DFT results

crystal & space group & case & method & conduction-band deformation potential [eV] \\
\hline
monoclinic CuAs₂ & P2₁/c & temperature: 600, bands: hse06, carriers: electrons, doping: 19 & strained cells' levels (r²SCAN, without spin-orbit coupling) & 2.5 \\